Simulation summary

* a single Ti adatom on Ta(110): r2SCAN+rVV10 (remark: functionals disagree on its spin) d_min(adatom–Ta) at the lowest-energy adsorption site 2.64 Å, height above the topmost atom of the clean surface at the most stable adsorption site 1.98 Å, Bader charge in the most favourable adsorption site 0.54 e, magnitude of the adatom's Hirshfeld magnetic moment (spin only) at the lowest-energy site 1.63 μ_B